First-principles data

We ran vdW-DF3-opt1 on Ca<sub>2</sub>Au<sub>2</sub>STeF<sub>2</sub> (P4mm) and found that its formation energy from the elements is -1.9 eV/atom.